Computed values

compound & space group & theory & g(E_F) [per eV per atom] \\
\hline
RhRu3 & No. 194 & DFT (r2SCAN) & 0.85 \\
AuMg2Ca8 & No. 12 & DFT (r2SCAN) & 1.08 \\
CsCu4Cl7 & Pmn21 & r²SCAN+U+rVV10 & 0.14 \\
Pd3Zr2Ca & No. 123 & DFT (r2SCAN) & 0.74 \\
Sr4Pd3Ge & Pmm2 & DFT (r2SCAN) & 0.47 \\
CrNdGe3 & No. 194 & DFT (r2SCAN) & 0.24 \\
Ti6CrS12 & No. 12 & DFT (r2SCAN) & 0.36 \\
AlMnMg14 & No. 187 & DFT (r2SCAN) & 0.36 \\
AlNi2Y2 & No. 65 & DFT (r2SCAN) & 0.53 \\
CuMg4O5 & I4/mmm & r²SCAN+U & 0.059 \\
Ti5ZrC6 & No. 12 & DFT (r2SCAN) & 0.13 \\
BiPt5Co & No. 123 & DFT (r2SCAN) & 0.60 \\
GaAuMn4N2 & No. 187 & DFT (r2SCAN) & 0.43 \\
ScFr2Te3 & No. 63 & r²SCAN+rVV10 & 0.092 \\
PtCa2 & No. 189 & DFT (r2SCAN) & 0.38 \\
Sn2Pd8Zr & No. 12 & DFT (r2SCAN) & 0.42 \\